Calculated properties

formula	space group	system	theory	remark	result	expt.
Cu3Au-type TaIr3	-	-	revPBE	-	C44 247.7 GPa; Poisson's ratio ν_H in the Hill approximation 0.232; longitudinal wave speed c_L in a polycrystal 5.340 km s⁻¹; polycrystalline transverse sound velocity 3.155 km s⁻¹; Θ_D (elastic) 419.9 K	-
monoclinic CdZnCl4	C2/m	-	BLYP+D3	-	bulk elastic modulus 40 GPa	-
orthorhombic MgZnO2	Imma	-	MACE-MPA-0 (machine-learned potential)	-	mean atomic volume 10 Å³/atom	-
Janus SnSSe	P3m1	(0001)-plane biaxial strain: -1%	PET-OMAD-S+D3(BJ) (machine-learned potential)	-	mean atomic volume 22 Å³/atom	-
rutile TiO2	-	-	r2SCAN	without LO-TO splitting	highest Γ-point phonon frequency 812 cm^-1	highest zone-centre phonon 826 cm⁻¹ (rutile, Raman-active B2g mode)
tetragonal ZrTiO4	I-4m2	-	PBEsol	-	mean atomic volume 13 Å³/atom	-
hexagonal HfVN2	P-6m2	-	PBEsol	-	minimum optical phonon frequency ω_min at the Γ point (imaginary modes negative) 157.9 cm^-1	-
monoclinic MoOsSe2Te2	P2/m	-	PBEsol	-	average DOS within approximately ±0.2 eV of the Fermi level 0.546 states/eV per atom	-
monoclinic Pt2TeSe3	P2/m	-	r2SCAN+D3(BJ)	-	smallest first-neighbour distance of platinum 2.507 angstrom; distance from Pt to its farthest first-shell neighbor 2.650 angstrom	-
orthorhombic Zr2TaNbN4	Pmm2	-	r2SCAN+rVV10	-	average DOS within approximately ±0.2 eV of the Fermi level 0.308 states/eV per atom	-
Ta2VC3	I4/mmm	-0.75% biaxial strain in the (001) plane	r2SCAN	-	mean atomic volume 10 Å³/atom	-
monoclinic Zn2GeSiN4	P21	[100] axis strained uniaxially by -2%	MACE-MPA-0 (machine-learned potential)	-	E_strain 3.644 meV/atom; uniaxial tensile stress (negative in compression) -5.164 GPa	-